compound  space group  case  measured  theory  result
Mg2Cd4Se3Te3  Cm  neutral Cd vacancy (site 1 of 4), 36-atom cell, from the pure elements  -  r²SCAN  formation energy E$_f$ 3.33 eV
Ga$_2$Pt$_2$Ba  -  slab cut parallel to the (100) plane, about 9 Å thick, with Al for the outermost Ga  -  GGA-PBEsol  average nearest-neighbor distance ⟨d$_{NN}$⟩ 2.650 angstrom; geometric thickness (center to center of the outermost atoms) 6.862 angstrom; minimum distance d$_{min}$ from a substitution site to any atom in the rest of the slab 2.483 angstrom
VCa$_2$O$_3$  Immm  neutral vanadium vacancy, 36-atom cell  -  PBEsol+U  total magnetic moment per cell 1 Bohr magnetons; largest single-site spin moment (m$_{max}$) 2.655 Bohr magnetons
Mo$_3$WTa  I4mm  vanadium replacing Ta, 20% V  -  GGA-PBEsol  average DOS within approximately ±0.4 eV of the Fermi level 0.463 states/eV per atom
Al$_4$CuNi$_2$Pt  Pmmm  neutral Cu antisite on the Ni site (site 2 of 2), 32-atom cell  -  GGA-PBEsol  average DOS within approximately ±0.4 eV of the Fermi level 0.304 states/eV per atom
ilmenite-type TiZnO$_3$  R$\bar{3}$  Re replacing Zn, 1 in 8  undoped TiZnO3 (R-3): band gap = 3.1 eV  GGA-PBEsol  computed largest eigenvalue gap in the neighborhood of the Fermi level 1.760 eV; computed energy separation between the highest filled and lowest empty states 0.000 eV
Ag2In4AsPTe4  C222  -  -  PET-OMAD-S (machine-learned potential)  Hill-averaged shear modulus G$_H$ 18.37 GPa; Hill-averaged Young's modulus 48.76 GPa; frequency of the highest optical mode at Γ in the computed cell 289.6 cm^-1; formation energy referenced to the I$\bar{4}$m2 phases of AgIn$_2$AsTe$_2$ and AgIn$_2$PTe$_2$ -0.125 meV atom⁻¹; Voigt-Reuss-Hill Poisson ratio ν$_{VRH}$ 0.327; longitudinal sound speed in the polycrystalline material 3.512 km/s
ordered Ge$_{0.75}$Si$_{0.25}$  Pm  neutral Si vacancy (site 4 of 4), 64-atom cell  -  r²SCAN  mean radial displacement of the defect's first coordination shell (positive outward) -0.273 angstrom; largest displacement of a host atom 0.391 angstrom